Computed values

a-SiO2 with a surface fluorine concentration of 4.1 at./nm², etch step (*O)3SiF + FNO(g) → (*O)2SiF2 + *ONO (FNO breaking the Si-O back bond), at the Si that starts bonded to F at 1.56, O at 1.61, O at 1.62 and O at 1.64 Å, whose 1.64 Å bond breaks, 1.45 nm² cell / RPBE//r²SCAN+rVV10 (remark: r2SCAN+rVV10 missed its lab check on barriers; a lower path may exist; one patch of a glass that a learned potential made; one site of one small amorphous model; the surface is metastable, as it has a lower form) / activation barrier (from the adsorbed state): 0.53 eV / transition-state energy (relative to the separated reactants): 0.97 eV / reverse barrier: 2.05 eV / overall barrier (largest rise from any state to a later one): 0.97 eV